compound; system; theory; remark; binding energy offset of the magnesium 2p3/2 photoemission peak from the substrate's own peak [eV]; initial-state contribution to the substrate-referenced magnesium 2p3/2 binding-energy shift [eV]; final-state contribution to the Mg 2p3/2 core-level shift relative to the substrate peak [eV]
clean MgO(100) surface; "surface Mg atom (bonded to 5 O, and to Cl of the adsorbate; 0.1 Å above the adsorbate-free surface's top heavy atom; one of 3 alike) beside intact adsorbed BCl3, coverage 0.71 × 10¹⁴ cm⁻²"; r2SCAN ΔSCF on r2SCAN+rVV10 geometries; "its lab check passed, but had no case like this; a bond of the surface opens"; 0.94; 0.73; 0.21